First-principles data

- wolframite-type gallium niobate, (0 0 1)-oriented surface, slab thickness = 12.4 Å: DFT (LDA) electron affinity 4.51 eV
- Ac$_{2}$SiBr$_{2}$ (space group P$\bar{3}$m1, #164), nanosheet, 1-layer-thick film: rVV10 electron affinity 4.29 eV
- LiSO$_{3}$F (lithium fluorosulfonate) (space group C2/m, #12), nanosheet, 1-layer-thick film: rVV10 electron affinity 2.32 eV
- HgZnS$_{2}$ (space group Pna2$_{1}$, #33), (0 1 0)-oriented surface, slab thickness = 11.9 Å: DFT (r2SCAN) electron affinity 4.37 eV
- SrYAgSTe$_{2}$ (space group Cmcm, #63), (0 1 0)-oriented surface, slab thickness = 21.4 Å: DFT (r2SCAN) electron affinity 2.25 eV
- WMoS$_{2}$Se$_{2}$ (space group C2/m, #12), nanosheet, layer count 2: HSE06+D3 electron affinity 4.17 eV
- LuOBr (lutetium oxybromide), nanosheet: DFT (PBEsol) electron affinity 3.36 eV
- Pb4SnSSe4 (space group I4/m), (100) surface, 14.3 Å film: DFT (LDA) electron affinity 4.22 eV
- MgVI4 (space group P2/m), sheet, 2 layers: rVV10 electron affinity 3.56 eV
- CuBSSe (space group Cc, #9), (0 1 0)-oriented surface, slab thickness = 10.8 Å: DFT (r2SCAN) electron affinity 3.91 eV
- EuZnSbF, slab cut parallel to the (100) plane, thickness: approx. 8 Å: DFT (r2SCAN) electron affinity 2.66 eV
- ZrS$_{2}$Br$_{2}$ (space group P$\bar{1}$, #2), nanosheet, layer count 4: HSE06+D3(BJ) electron affinity 4.36 eV
- KMnF3 (space group P21/m), (001) surface, 8.8 Å film: DFT (r2SCAN) (remark: not the ground state) electron affinity 2.10 eV
- Cu2CdGeS4 (space group I-42m), (100) surface, 10.9 Å film: DFT (PBEsol) electron affinity 5.04 eV
- InGa2B2Sb5 (space group R3m), (11-20) surface, 4.1 Å film: DFT (LDA) electron affinity 4.03 eV
- Zr$_{2}$Sn$_{3}$S$_{5}$Se$_{5}$ (space group Cm, #8), nanosheet, layer count 2: HISS electron affinity 5.87 eV
- Al$_{2}$BP$_{3}$ (space group Imm2, #44), (1 0 0)-oriented surface, slab thickness = 5.4 Å: DFT (r2SCAN) electron affinity 5.13 eV
- RaSb2O6 (space group P-31m), (11-20) surface, 8.0 Å film: r2SCAN+D4 electron affinity 4.39 eV
- In$_{3}$Al$_{2}$PSb$_{4}$ (space group Cm, #8), (0 1 0)-oriented surface, slab thickness = 8.8 Å: DFT (LDA) electron affinity 3.97 eV
- IrSnSe (space group P21/c), (100) surface, 11.8 Å film: N12-SX electron affinity 3.60 eV
- MgPSe3 (space group R-3), sheet, 1 layer: HSE06+D3 electron affinity 3.49 eV
- KAuCl₂ (space group P6₃/mmc), (112̄0) surface plane, 9.9 Å thick layer: MS1 electron affinity 2.21 eV
- Ca2HfPbO6 (space group P21/c), (010) surface, 5.8 Å film: DFT (r2SCAN) electron affinity 3.71 eV
- RhNbO$_{4}$ (space group P2/c, #13), (0 0 1)-oriented surface, slab thickness = 10.2 Å: r2SCAN+D3(BJ) electron affinity 5.53 eV